First-principles data

Task: estimate the PBEsol ΔSCF on r2SCAN+rVV10 geometries result for an O atom (in C3H9O3Si; bonded to O and C; accepting an H bond from O) of the adsorbed product of the step O-SiMe3* + O3 → O-SiMe2(OOOMe)* (earlier: SiMe3(NMe2) binds at O-H and loses NMe2 as HNMe2) on (101)-oriented α-cristobalite SiO2 with a single-silanol surface concentration of 4.9 × 10¹⁴ cm⁻² (coverage 0.61 per nm²) (remark: not checked against measurements; the product may have lower forms; less sure, as electrons probably drifted into a level that the hole pulls down).
Answer: O 1s core-level shift (CLS) from O bonded to O in the free O3 molecule -1.57 eV

Task: estimate the r2SCAN with HSE06 band edges + a polaron self-interaction correction result for carbon at an interstitial site (C_i) in ζ-Nb2O5 (remark: a lower state may be missing; the host's gap is unsure).
Answer: (+4/+3) transition level above the valence band 3.22 eV, (+4/+3) transition level below the conduction band 0.84 eV, (+3/0) transition level above the valence band 3.61 eV and (+3/0) transition level below the conduction band 0.45 eV

Task: estimate the rev-vdW-DF2 result for CH3NCHO(ads) → CH3NCO(ads) + H(ads) on the Cu(111) surface (remark: not checked against measurements).
Answer: energy of reaction with all species adsorbed separately 0.86 eV

Q: What does transition-state theory on HSE06-D3(BJ)//r2SCAN+rVV10 give for the reaction SiCl4(g) → SiCl3* + Cl* (dissociative adsorption; SiCl3 goes to the Ge atom and Cl to the Si atom) at neighbouring atoms of two dimers in one row (bare Si and bare Ge) on otherwise hydrogen-covered silicon (001)-(2×1) surface (2.36 nm² cell) (remark: r2SCAN+rVV10 missed its lab check on barriers)?
A: The log10 of the surface reaction rate constant in s⁻¹, starting from the adsorbed state, at 800 °C is 10.6 and the log10 of the surface reaction rate constant in s⁻¹, starting from the adsorbed state, at 1000 °C is 10.9.

Task: estimate the PBEsol result for the band of the O-H stretch of hydrogen-bonded OH bonded to two Hf and Mo (one mode per cell) at the reacting site after the step Mo(CO)6 → Mo(CO)5* + CO on hydroxylated monoclinic HfO2(-111), with 2.3 terminal OH and 2.3 bridging OH per nm² (1.3 nm² cell) (remark: the product may have lower forms).
Answer: average interatomic distance in the bonds that stretch 1.065 Å

Q: What does PBEsol give for pseudomorphic iridium on aluminum (110) (remark: the same calculation in r2SCAN+rVV10 missed its lab check on wetting; the first layer mixes with or tears the substrate; a form with a torn or sheared substrate is lower)?
A: The differential formation energy per atom of monolayer 3 (reference: unstrained bulk metal) is -0.13 eV and the energy to add 2 monolayers together from the unstrained bulk metal, per cell with one atom in each is 0.42 eV.

Task: estimate the ωB97M-V//PBE0-D3(BJ) result for the gas-phase reaction Cr(CO)5(PEt3) → Cr(CO)4(PEt3) + CO (remark: this method missed its lab check).
Answer: enthalpy of bond dissociation at 298 K 169.4 kJ/mol, Gibbs energy change on reaction at 298 K and 1 bar 117 kJ/mol, Gibbs energy change on reaction at 500 K and 1 bar 82 kJ/mol and Gibbs energy change on reaction at 700 K and 1 bar 48 kJ/mol

Task: estimate the optB88-vdW//rev-vdW-DF2 result for atomic Al on the Al-terminated Al3Ti(110) surface (1.4 nm² cell) (remark: not checked against measurements).
Answer: mean formation energy per adsorbate under Al-rich conditions (μ_Al of the bulk solid) at 0.7 nm⁻² 0.00 eV, mean formation energy per adsorbate under Al-rich conditions (μ_Al of the bulk solid) at 2.1 nm⁻² -0.01 eV, mean formation energy per adsorbate under Al-rich conditions (μ_Al of the bulk solid) at 4.3 nm⁻² -0.05 eV, mean formation energy per adsorbate under Al-rich conditions (μ_Al of the bulk solid) at 6.4 nm⁻² -0.04 eV and mean formation energy per adsorbate under Al-rich conditions (μ_Al of the bulk solid) at 17.1 nm⁻² -0.03 eV

Q: What does r2SCAN+rVV10 give for the reaction Si-H + H2O → Si-OH + H2 of one molecule with one Si-H bond in a-SiCN:H with 21 at.% H (modeled as Si46N32C26H28) (at one 1.49 Å bond picked for a low transition state, with the attacked Si bonded to 1 H, 1 N and 2 C, and the leaving H to 1 Si, with the molecule beside it, before it reacts) (remark: the glass is a bond-switching model)?
A: The d(Si–H) between the attacked and leaving atoms is 1.49 Å, the r(Si_attacked–O_molecule) is 5.19 Å, the O–H distance (O from the molecule, H the transferred atom) is 0.97 Å and the d(H_leaving–H_transferred) is 3.72 Å.

Q: What does r2SCAN+rVV10 give for calcium substituting for indium (CaIn) in InP?
A: The d_NN(Ca–P) at q = 0 is 2.71 Å, the off-center distance of the Ca dopant, charge state 0 is 0.48 Å, the d_NN(Ca–P) at q = -1 is 2.68 Å and the off-center distance of the Ca dopant, charge state -1 is 0.16 Å.

Task: estimate the transition-state theory on r2SCAN+rVV10 result for the reaction O-[C3H9Si]* + Ru(EtCp)2 → O-Ru(EtCp)* + [C3H9Si]EtCp (Ru(EtCp)2 = bis(ethylcyclopentadienyl)ruthenium) at a full inhibitor layer of (dimethylamino)trimethylsilane (bound by SiMe3(NMe2) + H* → SiC3H9* + C2H7N; 3.4 per nm²) on (2×1)-reconstructed Si(100) with each dimer capped by one OH and one H (OH groups all on the same side of the row) (1.18 nm² cell, gas at 10 Pa) (remark: not checked against measurements; crowded by its periodic images; from a constrained structure, not a true saddle; the final products' energy is unknown; with estimated vibrations).
Answer: log₁₀ of the net reaction rate per surface site (s⁻¹) at 150 °C, side reactions ignored -77.8, log₁₀ of the net reaction rate per surface site (s⁻¹) at 250 °C, side reactions ignored -63.6 and log₁₀ of the net reaction rate per surface site (s⁻¹) at 350 °C, side reactions ignored -53.9

Q: What does transition-state theory on optB88-vdW//r2SCAN+rVV10 give for the reaction Ru(tmm)(CO)3 → C7H5O3Ru* + H* (by C-H scission; Ru(tmm)(CO)3 = tricarbonyl(trimethylenemethane)ruthenium) at a full inhibitor layer of N,N-dimethylaniline (bound by PhNMe2 → C8H10N* + ½ H2; 1.9 per nm²) on bare ruthenium(0001) (1.57 nm² cell, gas at 10 Pa) (remark: not checked against measurements; the inhibitors move aside, over an unknown barrier; with estimated vibrations)?
A: The lg(k/s⁻¹) for the reaction starting from the adsorbed state, 250 °C is -4.3.